Simulation summary

## MoO3 [P6/mmm, hexagonal]
r²SCAN results
energy above the hull (EAH): 111 meV per atom
cohesive energy: 5.50 eV atom⁻¹
mass density: 4.02 g/cc
experiment: MoO3 (Pnma): density = 4.696 g/cm³ (299 K); MoO3 (orthorhombic, Pnma): cohesive energy = 2136 kJ/mol, or 5.535 eV per atom (atomization energy at 0 K)